Simulation summary

| compound | space group | method | energy relative to the composition-weighted average of BeMgSe<sub>2</sub> and BeCdSe<sub>2</sub> in their P-4m2 forms [meV per atom] |
|---|---|---|---|
| Be<sub>3</sub>Mg<sub>2</sub>CdSe<sub>6</sub> | C2 | DFT (LDA) | -1.899 |